Simulation summary

formula; symmetry; functional; result
trigonal Hf3V8Zr; P3m1; r2SCAN; "V–V nearest-neighbor distance 2.57 Å; nearest-neighbour Hf–V distance 3.04 Å; nearest-neighbour Zr–V distance 3.04 Å"
monoclinic Au3MnZn4; C2/m; r2SCAN; "nearest-neighbour Mn–Zn distance 2.68 Å; nearest-neighbour Au–Zn distance 2.69 Å"
triclinic C8H11NO3S2; P-1; r2SCAN+rVV10; "nearest-neighbour C–H distance 1.08 Å; nearest-neighbour C–O distance 1.21 Å; C–C nearest-neighbor distance 1.35 Å; nearest-neighbour C–N distance 1.36 Å; nearest-neighbour O–N distance 1.38 Å; nearest-neighbour C–S distance 1.67 Å"
Ca2Sb2O5; Pnma; r2SCAN; "nearest-neighbour Sb–O distance 1.94 Å; nearest-neighbour Ca–O distance 2.36 Å"
ScMg5; Cmmm; r2SCAN; "Mg–Mg nearest-neighbor distance 3.05 Å; nearest-neighbour Sc–Mg distance 3.16 Å"
tetragonal Ir3Pu5; I4/mcm; r2SCAN; nearest-neighbour Pu–Ir distance 2.83 Å
orthorhombic IrMoTi3; Cmcm; r2SCAN; "nearest-neighbour Ti–Ir distance 2.64 Å; nearest-neighbour Ti–Mo distance 2.64 Å"
hexagonal CaSe3Ti; P6_3/mmc; r2SCAN+rVV10; "nearest-neighbour Ti–Se distance 2.53 Å; nearest-neighbour Ca–Se distance 3.41 Å"
monoclinic BMn3O5; P2/m; r2SCAN+U; "nearest-neighbour B–O distance 1.37 Å; nearest-neighbour Mn–O distance 1.97 Å"
tetragonal Ca3InZn2; P4/mmm; r2SCAN; "nearest-neighbour Ca–Zn distance 3.16 Å; nearest-neighbour Ca–In distance 3.32 Å"
orthorhombic MnVZr; Amm2; r2SCAN; "V–V nearest-neighbor distance 2.51 Å; nearest-neighbour V–Mn distance 2.55 Å; nearest-neighbour Zr–V distance 2.97 Å; nearest-neighbour Zr–Mn distance 2.98 Å"
rhombohedral Br6Cs4Ge; R-3c; r2SCAN+rVV10; "nearest-neighbour Ge–Br distance 2.85 Å; nearest-neighbour Cs–Br distance 3.52 Å"